Computed values

AgIn3 in Pm-3m, Sn substituting for In (10-fold site), 1 in 18
functional: MS0
energy of substitution: 0.08 eV

monoclinic Ta2TiTe4(110) surface in C2/m, 6.9 Å thick layer
functional: PBEsol
work function Φ: 4.45 eV

tetragonal PdCo2Fe3(110) surface in P4/mmm, 7.7 Å thick layer
functional: HSE06
work function Φ: 4.73 eV

trigonal GaInSSe in P3m1, 2D sheet, 1-layer
functional: LDA
hole eff. mass (directional harmonic avg.): 0.274 m0

HgBi2 in P-3m1, (11-20) surface, 9.0 Å film
functional: HSE06
E_vac − E_VBM: 4.47 eV

tetragonal NiPtY2C in P4/mmm, neutral carbon vacancy defect, 30-atom cell, chemical potentials of the pure elements
functional: r2SCAN
E_f: 1.04 eV

YAlSi2 in P-3m1, (10-11) surface, 10.1 Å film
functional: PBEsol
surface energy: 1.53 J/m2

monoclinic Pt4Co3W2 in C2/m
functional: r2SCAN
magnetization M: 0.43 μB per atom

tetragonal MoTa3 in P4/nmm
functional: r2SCAN
cell volume per atom: 17.3 Å³/atom

monoclinic NiSr2PoO6 in C2/m, nitrogen atom occupying an oxygen lattice site (5-fold site), 1/18 substitution
functional: r²SCAN+rVV10
energy of substitution: 4.55 eV

orthorhombic Zn3Zr2(001) surface in Cmcm, 8.4 Å thick layer
functional: PBEsol
D(E) averaged from about 0.2 eV below to about 0.2 eV above EF: 1.137 states/eV per atom

hexagonal Ga2Au3Pd3 in P-62m
functional: HSE06
theoretical bandgap energy: 0.00 eV